Calculations on the 197Au Mössbauer spectrum of Au2 In1 La8 in C2/m, monoclinic with r²SCAN yield a QS(Au) of 2.86 mm/s, an electric field gradient V$_{zz}$ at Au of 26.6 ×10²¹ V/m² and an EFG asymmetry (Au) of 0.30. Calculations on the 197Au Mössbauer spectrum of Ag1 Au1 Cs4 O1 in P2$_{1}$/m, monoclinic with r²SCAN yield a QS(Au) of 0.29 mm/s, an electric field gradient V$_{zz}$ at Au of 2.57 ×10²¹ V/m² and an EFG asymmetry (Au) of 0.68. With r²SCAN, we obtain for the 193Ir Mössbauer spectrum of Ir3 Si7 Y1 in R$\bar{3}$c, rhombohedral a QS(Ir) of -2.15 mm/s, an electric field gradient V$_{zz}$ at Ir of -13.1 ×10²¹ V/m² and an EFG asymmetry (Ir) of 0.62. With r²SCAN, we obtain for the 193Ir Mössbauer spectrum of Au2 Ir1 Zn3 Zr3 in P$\bar{6}$2m, hexagonal a QS(Ir) of 5.67 mm/s, an electric field gradient V$_{zz}$ at Ir of 36.8 ×10²¹ V/m² and an EFG asymmetry (Ir) of 0.00. With r²SCAN, we obtain for the 193Ir Mössbauer spectrum of Ba1 Ge2 Ir1 Sn1 in I4mm, tetragonal a QS(Ir) of 0.24 mm/s, an electric field gradient V$_{zz}$ at Ir of 1.54 ×10²¹ V/m² and an EFG asymmetry (Ir) of 0.00. Calculations on the 193Ir Mössbauer spectrum of In3 Ir2 Mg3 in P$\bar{6}$2m, hexagonal with r²SCAN yield a QS(Ir) of -0.62 mm/s, an electric field gradient V$_{zz}$ at Ir of -4.04 ×10²¹ V/m² and an EFG asymmetry (Ir) of 0.00. Calculations on the 197Au Mössbauer spectrum of Al3 Au4 Y1 in P4/mmm, tetragonal with r²SCAN yield a QS(Au) of -0.93 mm/s, an electric field gradient V$_{zz}$ at Au of -8.64 ×10²¹ V/m² and an EFG asymmetry (Au) of 0.32. With r2SCAN+rVV10, we obtain for the 197Au Mössbauer spectrum of Au1 Ce1 Cs1 S3 in P2$_{1}$/m, monoclinic a QS(Au) of -2.95 mm/s, an electric field gradient V$_{zz}$ at Au of -27.3 ×10²¹ V/m² and an EFG asymmetry (Au) of 0.32. Calculations on the 193Ir Mössbauer spectrum of Fe1 Ge1 Ir4 Zn2 in P4/mmm, tetragonal with r²SCAN yield a QS(Ir) of 0.76 mm/s, an electric field gradient V$_{zz}$ at Ir of 4.67 ×10²¹ V/m² and an EFG asymmetry (Ir) of 0.55. Calculations on the 197Au Mössbauer spectrum of Au2 La2 Ni15 in R$\bar{3}$m, rhombohedral with r²SCAN yield a QS(Au) of 1.67 mm/s, an electric field gradient V$_{zz}$ at Au of 15.8 ×10²¹ V/m² and an EFG asymmetry (Au) of 0.00. Calculations on the 193Ir Mössbauer spectrum of La6CoIr2 in P21/c with r²SCAN yield a QS(Ir) of -3.57 mm/s, an electric field gradient V$_{zz}$ at Ir of -23.2 ×10²¹ V/m² and an EFG asymmetry (Ir) of 0.03. Calculations on the 193Ir Mössbauer spectrum of Ca2 Ga1 Ir1 O6 in P2$_{1}$/c, monoclinic with r²SCAN yield a QS(Ir) of 3.41 mm/s, an electric field gradient V$_{zz}$ at Ir of 22.0 ×10²¹ V/m² and an EFG asymmetry (Ir) of 0.19. Calculations on the 193Ir Mössbauer spectrum of Ir2Zn3 in C2/m with r²SCAN yield a QS(Ir) of -1.86 mm/s, an electric field gradient V$_{zz}$ at Ir of -11.5 ×10²¹ V/m² and an EFG asymmetry (Ir) of 0.57. Calculations on the 197Au Mössbauer spectrum of Au2 Y4 Zn1 in R$\bar{3}$m, rhombohedral with r²SCAN yield a QS(Au) of -0.06 mm/s, an electric field gradient V$_{zz}$ at Au of -0.54 ×10²¹ V/m² and an EFG asymmetry (Au) of 0.00. Calculations on the 193Ir Mössbauer spectrum of Ir1 Rh2 Zn5 in I4/mmm, tetragonal with r²SCAN yield a QS(Ir) of 2.86 mm/s, an electric field gradient V$_{zz}$ at Ir of 18.5 ×10²¹ V/m² and an EFG asymmetry (Ir) of 0.00. With r²SCAN, we obtain for the 193Ir Mössbauer spectrum of Ba1 In2 Ir1 Pd1 in P4/nmm, tetragonal a QS(Ir) of -1.54 mm/s, an electric field gradient V$_{zz}$ at Ir of -10.0 ×10²¹ V/m² and an EFG asymmetry (Ir) of 0.00. With r²SCAN, we obtain for the 197Au Mössbauer spectrum of SmAu2Si2 in I4/mmm a QS(Au) of -1.27 mm/s, an electric field gradient V$_{zz}$ at Au of -11.9 ×10²¹ V/m² and an EFG asymmetry (Au) of 0.00. Calculations on the 197Au Mössbauer spectrum of Au1 Ni1 Sr3 in C2/m, monoclinic with r²SCAN yield a QS(Au) of -0.62 mm/s, an electric field gradient V$_{zz}$ at Au of -5.75 ×10²¹ V/m² and an EFG asymmetry (Au) of 0.26. With r²SCAN, we obtain for the 193Ir Mössbauer spectrum of FeIr4CuGa2 in P4/mmm a QS(Ir) of 0.41 mm/s, an electric field gradient V$_{zz}$ at Ir of 2.59 ×10²¹ V/m² and an EFG asymmetry (Ir) of 0.39. Calculations on the 193Ir Mössbauer spectrum of Au1 Ir3 La8 Te4 in R$\bar{3}$m, rhombohedral with r2SCAN+rVV10 yield a QS(Ir) of -1.00 mm/s, an electric field gradient V$_{zz}$ at Ir of -6.12 ×10²¹ V/m² and an EFG asymmetry (Ir) of 0.58. With r2SCAN+rVV10, we obtain for the 197Au Mössbauer spectrum of As2 Au1 Sb2 in C2/m, monoclinic a QS(Au) of 2.50 mm/s, an electric field gradient V$_{zz}$ at Au of 22.4 ×10²¹ V/m² and an EFG asymmetry (Au) of 0.55. Calculations on the 197Au Mössbauer spectrum of Au2 Ba6 Rh1 in Pnnm, orthorhombic with r²SCAN yield a QS(Au) of 0.58 mm/s, an electric field gradient V$_{zz}$ at Au of 5.49 ×10²¹ V/m² and an EFG asymmetry (Au) of 0.02. With r²SCAN, we obtain for the 197Au Mössbauer spectrum of SrYAu2Ga2 in P-3m1 a QS(Au) of 3.63 mm/s, an electric field gradient V$_{zz}$ at Au of 34.2 ×10²¹ V/m² and an EFG asymmetry (Au) of 0.00. With r²SCAN, we obtain for the 193Ir Mössbauer spectrum of In3 Ir1 Pt1 Ti3 in P$\bar{6}$, hexagonal a QS(Ir) of 2.03 mm/s, an electric field gradient V$_{zz}$ at Ir of 12.5 ×10²¹ V/m² and an EFG asymmetry (Ir) of 0.58.